1. ordered CdSe1.5S0.5 [Pm, #6]: phonons at Γ and the response to a field (r2SCAN+rVV10) static permittivity, as AMSET was given it 15.3, polar phonon's effective energy 19 meV
2. Li2HgGeTe4 [I-42m, #121], temperature: 600, bands: hse06, carriers: electrons, doping: 19: phonons at Γ and the response to a field (r2SCAN) static permittivity, as AMSET was given it 13.0, polar phonon's effective energy 12 meV
3. GaAlTe2 [R3m], temperature: 600, bands: hse06, carriers: electrons, doping: 19: phonons at Γ and the response to a field (r2SCAN+rVV10) static permittivity, as AMSET was given it 9.4, polar phonon's effective energy 30 meV
4. CsCu3O2 [P-3m1, #164], temperature: 900, bands: hse06, carriers: electrons, doping: 19: phonons at Γ and the response to a field (r2SCAN) static permittivity, as AMSET was given it 8.0, polar phonon's effective energy 11 meV
5. AgAs2 [P21/c, #14], temperature: 600, bands: hse06, carriers: electrons, doping: 19: phonons at Γ and the response to a field (r2SCAN) static permittivity, as AMSET was given it 17.7, polar phonon's effective energy 11 meV
6. Hf3Ni3Sb4 [I-43d], temperature: 300, bands: hse06, carriers: electrons, doping: 19: phonons at Γ and the response to a field (r2SCAN) static permittivity, as AMSET was given it 43.5, polar phonon's effective energy 20 meV
7. KSrBiTeO6 [P-1, #2], temperature: 300, bands: hse06, carriers: holes, doping: 19: phonons at Γ and the response to a field (r2SCAN) static permittivity, as AMSET was given it 25.3, polar phonon's effective energy 50 meV
8. Ba2SiAs4 [I-42d, #122], temperature: 300, bands: hse06, carriers: electrons, doping: 19: phonons at Γ and the response to a field (r2SCAN) static permittivity, as AMSET was given it 18.1, polar phonon's effective energy 15 meV
9. Ca3Al2As4 [C2/c, #15]: phonons at Γ and the response to a field (r2SCAN) static permittivity, as AMSET was given it 17.7, polar phonon's effective energy 27 meV
10. orthorhombic antimony selenide [Pnma, #62], temperature: 600, bands: hse06, carriers: electrons, doping: 19: phonons at Γ and the response to a field (r2SCAN+rVV10) static permittivity, as AMSET was given it 72.2, polar phonon's effective energy 18 meV
11. AsTe2 [P21/c, #14], temperature: 900, bands: hse06, carriers: electrons, doping: 19: phonons at Γ and the response to a field (r2SCAN+rVV10) static permittivity, as AMSET was given it 25.2, polar phonon's effective energy 9 meV
12. LaNiBi [F-43m], temperature: 900, bands: hse06, carriers: electrons, doping: 19: phonons at Γ and the response to a field (r2SCAN) static permittivity, as AMSET was given it 24.1, polar phonon's effective energy 16 meV
13. zinc-blende GaAs [F-43m], temperature: 300, bands: hse06, carriers: electrons, doping: 18: phonons at Γ and the response to a field (r2SCAN) static permittivity, as AMSET was given it 13.6, polar phonon's effective energy 36 meV
14. marcasite-type osmium diantimonide, temperature: 300, bands: hse06, carriers: electrons, doping: 19: phonons at Γ and the response to a field (r2SCAN) static permittivity, as AMSET was given it 30.0, polar phonon's effective energy 26 meV
15. HgZnSnTe4 [P-421m], temperature: 600, bands: hse06, carriers: electrons, doping: 19: phonons at Γ and the response to a field (r2SCAN+rVV10) static permittivity, as AMSET was given it 14.7, polar phonon's effective energy 12 meV
16. AuAlGeSe4 [I-4, #82], temperature: 600, bands: hse06, carriers: holes, doping: 19: phonons at Γ and the response to a field (r2SCAN) static permittivity, as AMSET was given it 12.2, polar phonon's effective energy 15 meV